Computed values

Compound & Symmetry & System & lab value & Method & Calculated band-gap energy [eV] \\
\hline
CsNbF$_6$ & R$\bar{3}$, #148 & - & - & DD-r²SCANH with spin-orbit coupling & 10.93 \\
KLuO$_2$ & R$\bar{3}$m, #166 & - & - & HSE06 hybrid DFT & 5.45 \\
AcPdSi & I4$_1$md, #109 & - & - & r2SCAN meta-GGA & 0.00 \\
Na$_2$ZrS$_3$ & C2/m, #12 & - & - & HSE06 hybrid DFT & 2.71 \\
Ba$_4$Sb$_2$Te & I$\bar{4}$2d, #122 & - & - & HSE06 hybrid DFT & 1.58 \\
CsAlS$_2$ & C2/c, #15 & - & - & HSE06 hybrid DFT & 4.53 \\
ordered Cs$_{0.75}$K$_{0.25}$F & Pm$\bar{3}$m, #221 & - & - & HSE06 hybrid DFT & 7.04 \\
ordered Ga$_{1.125}$Al$_{0.875}$O$_3$ & Pm, #6 & - & - & HSE06 hybrid DFT & 5.00 \\
ordered ZnPSe$_{0.5}$S$_{2.5}$ & P$\bar{1}$, #2 & - & - & HSE06+D3 & 3.10 \\
Os$_2$BeSi & Fm$\bar{3}$m, #225 & - & - & r2SCAN meta-GGA & 0.00 \\
Cd(IO$_3$)$_2$ & Cmc2$_1$, #36 & - & - & r²SCAN+rVV10 & 3.20 \\
MgPo & F$\bar{4}$3m, #216 & - & - & r²SCAN+rVV10 & 1.74 \\
L10 FePd & P4/mmm, #123 & - & - & r2SCAN meta-GGA & 0.00 \\
Ni$_3$B$_{12}$S$_8$ & R$\bar{3}$m, #166 & - & - & r2SCAN meta-GGA & 0.46 \\
Ti$_3$Ta$_2$Al$_3$ & P6$_3$/mcm, #193 & - & - & r2SCAN meta-GGA & 0.00 \\
SrIn$_2$Bi$_2$ & P6$_3$/mmc, #194 & - & - & r²SCAN+rVV10 & 0.00 \\
Ca2TiO4 & P21/c & - & - & r2SCAN meta-GGA & 2.83 \\
PdSnF8 & C2/m & - & - & HSE06 hybrid DFT & 2.82 \\
Ba2Cu2ThTe5 & C2/m & start: r²SCAN & - & GW (G₀W₀@r²SCAN) & 0.78 \\
ordered W$_{0.5}$Mo$_{0.5}$O$_3$ & P2$_1$, #4 & - & - & HSE06 hybrid DFT & 3.15 \\
Nb$_6$Mo$_3$O$_{18}$(SeO$_3$)$_4$(SeO$_4$)$_2$ & C2, #5 & - & - & HSE06+D3 & 3.94 \\
PbFCl-type BaHCl & - & - & - & HSE06 hybrid DFT & 4.52 \\
SrB2O4 & Pbcn & - & - & DD-r²SCANH with spin-orbit coupling & 9.02 \\
CsCl-type CsH & - & - & CsH (Fm-3m): band gap 4.4 eV (at zero pressure) & DD-r²SCANH with spin-orbit coupling & 4.88 \\